formula, system, theory, remark, result
hydrogen-terminated Si(001)-2×1 surface with one phosphorus atom just beneath the reaction site, "reaction SiCl2(g) + H* → SiHCl2* (insertion in a surface bond) at a surface Si atom, A = 2.36 nm² per surface cell", rev-vdW-DF2//r2SCAN+rVV10, not checked against measurements, "energy of adsorption before reaction, with negative values for bound states -0.53 eV"
otherwise H-covered Si(001)-2×1, "reaction Si2H6(g) → SiH3* + SiH3* (dissociative adsorption) at the two atoms of one dimer (bare Si and bare Si), 2.36 nm² cell", r2SCAN+rVV10, not checked against measurements, "energy of adsorption before reaction, with negative values for bound states -0.46 eV; reaction energy relative to the separated reactants -2.69 eV"
"MgO (100) surface, no adsorbates", "ligand transfer O* + NbF5 → O-NbF4* + F*, which hands F to a top Mg atom (originally bonded to 5 O), surface area of 1.41 nm² per cell", r2SCAN+rVV10, not checked against measurements, energy of adsorption before the reaction step (negative if bound) -3.21 eV; reaction energy from the separated reactants to the product -0.52 eV
α-cristobalite SiO2(101) with 4.9 single silanols per nm², "etch step (*O)SiF3 + CH2F2(g) → *OCH2F + SiF4(g) (CH2F2 breaking the last Si-O back bond; once the site has reacted with 2 HF), 1.63 nm² cell", HSE06-D3(BJ)//r2SCAN+rVV10 with a ωB97M-V cluster correction, not checked against measurements, energy change on adsorption of the intact reactant (negative if bound) -0.33 eV; E_rxn (non-interacting products minus non-interacting reactants) 0.04 eV; energy of reaction from infinitely separated reactants to surface-bound products prior to desorption -0.41 eV; energy required to desorb the volatile reaction product 0.44 eV
"fluorinated bixbyite In2O3(111), with 3.4 F per nm²", "ligand transfer F* + Si(CH3)4 → CH3* + SiF(CH3)3, which hands CH3 to a top In atom (originally bonded to 3 O and 3 F), 1.78 nm² cell", RPBE//r2SCAN+rVV10, not checked against measurements, "energy of adsorption before the reaction step (negative if bound) 0.30 eV; energy of the separated products relative to the separated reactants 0.45 eV; energy change from the separated reactants to the products as adsorbed, desorption not included 0.86 eV; energy of the desorbed gaseous product relative to its adsorbed state -0.41 eV"
clean TiO2-terminated (001) surface of tetragonal SrTiO3, "etch step *TiF2 + HF(g) → *TiF2-F + H (on 1 O) (HF splitting its H-F bond; once the site has reacted with 2 HF), surface area of 1.21 nm² per cell", ωB97M-V//r2SCAN+rVV10, not checked against measurements; the reference surface relaxed to a lower form, energy of adsorption before the reaction step (negative if bound) -0.46 eV
H-covered AlN(0001), "reaction NH2(g) + H* → NH3(g) (abstraction by a radical) at a surface Al atom, H on three top atoms in four, 1.00 nm² cell", r2SCAN+rVV10, not checked against measurements, "energy of adsorption before reaction, with negative values for bound states -2.53 eV; reaction energy with both reactants and products at infinite separation -1.09 eV; E_rxn with the gaseous product still adsorbed, relative to the separated reactants -3.76 eV; energy needed to release the adsorbed product into the gas phase 2.67 eV"
amorphous-state AlOF, "ligand transfer F* + AlCl(CH3)2 → CH3* + AlFCl(CH3), which hands CH3 to a top Al atom (originally bonded to 4 F and 2 O), surface area of 1.39 nm² per cell", HSE06-D3(BJ)//r2SCAN+rVV10, not checked against measurements; one site of one small amorphous model; other bonds change too; the starting site has a lower form, energy of adsorption before the reaction step (negative if bound) -1.78 eV
bare anatase TiO2(101), "etch step HBr(g) → Br (on 1 Ti) + H (on 1 O) (HBr splitting its H-Br bond, starting over Ti and O), surface area of 1.16 nm² per cell", HSE06-D3(BJ)//r2SCAN+rVV10, not checked against measurements, energy of adsorption before the reaction step (negative if bound) -0.48 eV; reaction energy from the separated reactants to the product -1.19 eV
clean Si0.75Ge0.25(001)-(2×1) strained to Si (−1.0%), "reaction GeH4(g) → GeH3* + H* (dissociative adsorption) at the two atoms of one dimer (bare Ge and bare Ge), A = 2.36 nm² per surface cell", RPBE//r2SCAN+rVV10, not checked against measurements; one random arrangement of the alloy, "energy of adsorption before reaction, with negative values for bound states 0.13 eV; reaction energy relative to the separated reactants -1.01 eV"
clean InP(001)-2×4 with mixed dimers, "reaction Sb(CH3)3(g) → Sb(CH3)2* + CH3* (dissociative adsorption; Sb(CH3)2 goes to the In atom and CH3 to the P atom) at the two atoms of one dimer (bare In and bare P), 2.77 nm² cell", rev-vdW-DF2//r2SCAN+rVV10, not checked against measurements, "energy of adsorption before reaction, with negative values for bound states -0.67 eV; reaction energy relative to the separated reactants -1.06 eV"
β-Si3N4(0001) with 6.0 NH2 and 6.0 NH per nm², "etch step (*N)2(*NH)Si(NH2) + HF(g) → (*N)(*NH)SiF(NH2) + *NH (HF breaking the Si-N back bond (to *N)), 1.50 nm² cell", r2SCAN+rVV10, not checked against measurements, energy of adsorption before the reaction step (negative if bound) -0.80 eV
amorphous HfO2 surface with an OH density of 6.7 nm⁻², "reaction O-H* + Ti(OiPr)4 → O-Ti(OiPr)3* + iPrOH (first ligand exchange), A = 1.19 nm² per surface cell", ωB97M-V//r2SCAN+rVV10, not checked against measurements; one patch of a glass that a learned potential made, "energy of adsorption before reaction, with negative values for bound states -2.75 eV; reaction energy with both reactants and products at infinite separation -1.09 eV; reaction energy from separated reactants to separated products, best site found -1.82 eV; E_rxn with the gaseous product still adsorbed, relative to the separated reactants -2.39 eV; energy needed to release the adsorbed product into the gas phase 1.30 eV"
fluorinated α-Al2O3(0001) with 10.2 F/nm², "ligand transfer F* + TiCl4 → Cl* + TiFCl3, which hands Cl to a top Al atom (originally bonded to 2 O and 2 F), surface area of 1.37 nm² per cell", rev-vdW-DF2//r2SCAN+rVV10, not checked against measurements; the starting site has a lower form, "energy of adsorption before the reaction step (negative if bound) -0.63 eV; energy of the separated products relative to the separated reactants 0.00 eV; energy change from the separated reactants to the products as adsorbed, desorption not included -0.70 eV; energy of the desorbed gaseous product relative to its adsorbed state 0.70 eV"
4H-SiC(0001) with bilayer-height steps and H termination away from the reaction site, "reaction SiHCl3(g) → SiHCl2* + Cl* (dissociative adsorption; SiHCl2 goes to the C atom and Cl to the Si atom) at an atom of a step's edge and a top atom bonded to it (bare C and bare Si), A = 2.62 nm² per surface cell", rev-vdW-DF2//r2SCAN+rVV10, not checked against measurements, "energy of adsorption before reaction, with negative values for bound states -0.58 eV; reaction energy relative to the separated reactants -2.47 eV"
"hydroxylated monoclinic ZrO2(-111), with 4.5 bridging OH per nm²", "reaction O-Hf(NMe2)3* + H2O → O-Hf(NMe2)2(OH)* + HNMe2 (co-reactant's ligand exchange; following O-H* + Hf(NMe2)4 → O-Hf(NMe2)3* + HNMe2; the grafted Hf is bonded to two O of the surface), 1.33 nm² cell", HSE06-D3(BJ)//r2SCAN+rVV10, not checked against measurements, "energy of adsorption before reaction, with negative values for bound states -1.19 eV; reaction energy with both reactants and products at infinite separation -0.64 eV; reaction energy from separated reactants to separated products, best site found -0.76 eV; E_rxn with the gaseous product still adsorbed, relative to the separated reactants -0.82 eV; energy needed to release the adsorbed product into the gas phase 0.18 eV"
bare α-MoO3(010), "ligand transfer O* + BBr3 → O-BBr2* + Br*, which hands Br to a top Mo atom (originally bonded to 6 O), 1.29 nm² cell", r2SCAN+rVV10, not checked against measurements; its electronic state is in doubt; the slab may be too thin, energy of adsorption before the reaction step (negative if bound) -0.38 eV
H:In0.5Ga0.5P(001)-2×2, "reaction GaCH3(g) + H* → GaH(CH3)* (insertion in a surface bond) at a surface P atom, 1 H/dimer, cell area 1.28 nm²", RPBE//r2SCAN+rVV10, not checked against measurements; one random arrangement of the alloy, "energy of adsorption before reaction, with negative values for bound states -0.11 eV; reaction energy relative to the separated reactants -0.79 eV"
"TiN (100) surface, no adsorbates", "etch step *Ti + *NH2 + HCl(g) → *Ti-Cl + NH3(g) (HCl turning NH2 into NH3; once the site has reacted with 2 HCl), surface area of 1.16 nm² per cell", r2SCAN+rVV10, not checked against measurements; its electronic state is in doubt, energy of adsorption before the reaction step (negative if bound) -0.83 eV
adsorbate-free Si(001)-(2×1) with one As atom immediately below the reaction site, "reaction BH3(g) → BH2* + H* (dissociative adsorption) at the two atoms of one dimer (bare Si and bare Si), A = 2.36 nm² per surface cell", r2SCAN+rVV10, not checked against measurements, "energy of adsorption before reaction, with negative values for bound states -2.05 eV; reaction energy relative to the separated reactants -1.95 eV"
"Si0.5Ge0.5(100)-(2×1), with one F on each dimer atom", "etch step (*Si)2SiF2 + HF(g) → (*Si)SiF3 + *SiH (HF breaking the Si-Si back bond; once the site has reacted with 1 F2), at the Si that starts bonded to F at 1.59, F at 1.59, Si at 2.33 and Si at 2.34 Å, whose 2.34 Å bond breaks, 1.22 nm² cell", HSE06-D3(BJ)//r2SCAN+rVV10 with a ωB97M-V cluster correction, not checked against measurements; one random arrangement of the alloy, energy change on adsorption of the intact reactant (negative if bound) -0.43 eV; reaction energy from separated reactants to product -1.29 eV
clean GaAs(001)-c(4×4)β, "reaction Ga(CH3)3(g) → Ga(CH3)2* + CH3* (dissociative adsorption) at the two atoms of one dimer (bare As and bare As), the dimer is the middle one of its block, 1.28 nm² cell", r2SCAN+rVV10, not checked against measurements, "energy of adsorption before reaction, with negative values for bound states -0.58 eV; reaction energy relative to the separated reactants -1.14 eV"
amorphous Ta2O5 surface with an OH density of 4.7 nm⁻², "reaction O-H* + TaCl5 → O-TaCl4* + HCl (first ligand exchange), A = 1.27 nm² per surface cell", HSE06-D3(BJ)//r2SCAN+rVV10, not checked against measurements; one patch of a glass that a learned potential made; other bonds change too, "energy of adsorption before reaction, with negative values for bound states -2.77 eV; reaction energy with both reactants and products at infinite separation -1.75 eV; E_rxn with the gaseous product still adsorbed, relative to the separated reactants -2.27 eV; energy needed to release the adsorbed product into the gas phase 0.52 eV"
"zinc-blende ZnS(110), with one H2S for each top Zn, a third of them split into SH and H", "reaction S-H* + MoO2Cl2 → S-MoO2Cl* + HCl (first ligand exchange), 1.22 nm² cell", HSE06-D3(BJ)//r2SCAN+rVV10, not checked against measurements; the reference surface relaxed to a lower form, "energy of adsorption before reaction, with negative values for bound states -1.00 eV; reaction energy with both reactants and products at infinite separation -0.43 eV; reaction energy from separated reactants to separated products, best site found -0.56 eV; E_rxn with the gaseous product still adsorbed, relative to the separated reactants -0.79 eV; energy needed to release the adsorbed product into the gas phase 0.36 eV"
adsorbate-free Si(001)-(2×1) with one Ga atom immediately below the reaction site, "reaction SiH3CH3(g) → SiH2CH3* + H* (dissociative adsorption) at the two atoms of one dimer (bare Si and bare Si), A = 2.36 nm² per surface cell", r2SCAN+rVV10, not checked against measurements, "energy of adsorption before reaction, with negative values for bound states -0.60 eV; reaction energy relative to the separated reactants -2.31 eV"
(110) MgF2, "ligand transfer F* + Hhfac → hfac* + HF, which hands hfac to a top Mg atom (originally bonded to 5 F), surface area of 1.58 nm² per cell", r2SCAN+rVV10, not checked against measurements, "energy of adsorption before the reaction step (negative if bound) -1.56 eV; reaction energy from the separated reactants to the separated products, in the surface's lowest form found -0.69 eV"
α-AlF3(01-12) plus one AlF3 unit, "ligand transfer F* + AlCl2(CH3) → Cl* + AlFCl(CH3), which hands Cl to the added Al atom (originally bonded to 5 F), surface area of 1.92 nm² per cell", r2SCAN+rVV10, not checked against measurements, "energy of adsorption before the reaction step (negative if bound) -2.81 eV; energy of the separated products relative to the separated reactants 0.31 eV; energy change from the separated reactants to the products as adsorbed, desorption not included -1.60 eV; energy of the desorbed gaseous product relative to its adsorbed state 1.90 eV; reaction energy from the separated reactants to the separated products, in the surface's lowest form found 0.07 eV"